Simulation summary

At the vdW-DF2 level, XeF2 adsorbed on bare TiN(100) (coverage 0.86 per nm², reacted: split into Xe (on Ti) and 2 × F (on Ti), 2 Xe-F bonds opened) shows a shortest F(adsorbate)-Ti(surface) bond length of 1.85 Å.